Computed values

crystal; system; method; lowest Sc–O(carboxyl) Wiberg bond index; WBI_max for Sc–O(carboxyl); minimum Sc–water Wiberg bond order; maximum Sc–OH₂ Wiberg bond index
[Sc(C2O4)2(H2O)3]⁻(aq); "pentagonal bipyramidal, singlet, ligand bound by 4 carboxyl O; ligand, in any protonation state: oxalate"; ωB97M-V/SMD//B3LYP-D4 with no outer waters; 0.38; 0.45; 0.30; 0.32